Calculated properties

Task: estimate the r²SCAN molecular dynamics result for one impact of a neutral 25 eV Ar atom on α-cristobalite SiO2(101) at 4.9 single silanols nm⁻² after addition of HCl (2.5 nm⁻²) (incident along the normal, on a line that passes 1.64 Å from O 0.3 Å below the top and 1.97 Å from H at the top, slab at 0 K, depths below the host's highest atom, negative above it) (remark: one trajectory, not a mean).
Answer: instantaneous separation r between the projectile and its nearest neighbour at 37 fs 2.04 Å, instantaneous separation r between the projectile and its nearest neighbour at 43.5 fs 2.15 Å, instantaneous separation r between the projectile and its nearest neighbour at 54.8 fs 1.71 Å, instantaneous separation r between the projectile and its nearest neighbour at 90.8 fs 2.62 Å, instantaneous separation r between the projectile and its nearest neighbour at 165.8 fs 2.71 Å and instantaneous separation r between the projectile and its nearest neighbour at 285.8 fs 2.78 Å